At the LAK level, Sr4Sb2O (I4mm) (remark: doubtful: it includes the strain energy of another functional's geometry) shows a ΔEf of -1.7 eV/atom.
According to r²SCAN+D3(BJ)+SOC, HfZrS4 (C2/c) (remark: doubtful: it includes the strain energy of another functional's geometry) has a ΔEf of -1.9 eV/atom.
According to BEEF-vdW, Ca3Zn9In2Ga (Fmm2) (remark: doubtful: it includes the strain energy of another functional's geometry) has a ΔEf of -0.2 eV/atom.
According to DFT-PBEsol, CsAgTeS3 (P21/c) has a ΔEf of -0.5 eV/atom.
According to OFR2, Hf4Bi5Sb3 (Fmm2) has a ΔEf of -0.2 eV/atom.
At the DFT-PBEsol level, Sc2HfPd3Ge3 (Amm2) shows a ΔEf of -1.0 eV/atom.
At the DFT (LDA) level, TiP2O6F2 (P-3) (remark: doubtful: it includes the strain energy of another functional's geometry) shows a ΔEf of -2.8 eV/atom.
At the DFT (LDA) level, Mo2Re2S5Te3 (Pm) (remark: doubtful: it includes the strain energy of another functional's geometry) shows a ΔEf of -0.5 eV/atom.